formula; space group; functional; remark; mixing energy relative to TaSn₂ and TaAl₂ in the I4/mcm structure [meV per atom]
Ta₂AlSn₃; Fmm2; LDA; doubtful: it includes the strain energy of another functional's geometry; 44.62